Q: What does r²SCAN linear response give for MgMn4Te5 [Cmcm] (transition: Néel)?
A: The Curie-Weiss temperature by linear response is -508 K, the magnon bandwidth by linear response is 53 meV and the magnon speed by linear response is 23.4 km/s.

Task: estimate the r²SCAN linear response result for potassium osmium tantalum oxide (K2OsTaO6) [P4/mmm] (transition: Néel).
Answer: Curie-Weiss temperature by linear response -912 K, magnon bandwidth by linear response 307 meV and magnon speed by linear response 150.6 km/s

Task: estimate the r²SCAN linear response result for strontium nickel oxide (SrNi4O5) [R-3m] (transition: Néel).
Answer: Curie-Weiss temperature by linear response -321 K, magnon bandwidth by linear response 177 meV and magnon speed by linear response 38.5 km/s

Q: What does r²SCAN linear response give for wurtzite MnO (transition: Néel)?
A: The Curie-Weiss temperature by linear response is -1144 K.
In the lab, MnO (fcc, Fm-3m) shows a Curie-Weiss temperature of -610 K.

Q: What does PBE+U linear response give for barium lanthanum manganese oxide (BaLaMn2O6) [Fm-3m] (transition: Curie)?
A: The Curie-Weiss temperature by linear response is 641 K.

Q: What does r²SCAN linear response give for La2CuO4 [Cmce] (transition: Néel)?
A: The Curie-Weiss temperature by linear response is -222 K, the magnon bandwidth by linear response is 495 meV and the magnon speed by linear response is 167.5 km/s.

Task: estimate the r²SCAN linear response result for cesium manganese palladium chloride (Cs2MnPdCl6) [R-3m] (transition: Néel).
Answer: Curie-Weiss temperature by linear response -173 K, magnon bandwidth by linear response 451 meV and magnon speed by linear response 24.3 km/s

Task: estimate the r²SCAN linear response result for gallium chromium molybdenum oxide (Ga2CrMoO6) [R3] (transition: Néel).
Answer: Curie-Weiss temperature by linear response -970 K, magnon bandwidth by linear response 164 meV and magnon speed by linear response 50.2 km/s

Task: estimate the PBE linear response result for ThFeAsN [P4/nmm] (transition: Néel).
Answer: Curie-Weiss temperature by linear response -1216 K and magnon bandwidth by linear response 285 meV

Task: estimate the r²SCAN linear response result for Fe3CrO6 [C2/m] (transition: Curie).
Answer: Curie-Weiss temperature by linear response -1401 K

Task: estimate the r²SCAN linear response result for nickel fluoride (NiF3) [R-3] (transition: Curie).
Answer: Curie-Weiss temperature by linear response 83 K and magnon bandwidth by linear response 35 meV

Task: estimate the r²SCAN linear response result for LiMnNiSi [F-43m] (transition: Curie).
Answer: Curie-Weiss temperature by linear response 1664 K and magnon bandwidth by linear response 266 meV